First-principles data

With r²SCAN with HSE06 band edges, we obtain for substitutional Ti on the Nb site (Ti_Nb) in NbO(AsO4) (P4/n, #85) (remark: further charges may be stable) a (0/-1) thermodynamic transition level above the valence band edge of 1.43 eV and a (0/-1) thermodynamic transition level below the conduction band edge of 3.41 eV.